With r2SCAN, we obtain for Nb7S8 [P3m1] a formation energy of -1.17 eV atom⁻¹.
Calculations on BiO5Ru [P-1, #2] with r2SCAN+rVV10 yield a formation energy of -0.98 eV atom⁻¹.
With r2SCAN, we obtain for BaCu3SbO5 [C2/m] a theoretical energy band gap of 1.01 eV.
With r2SCAN, we obtain for As4Ga2Mo [P-6m2, #187] a cell volume per atom of 21.5 Å3/atom.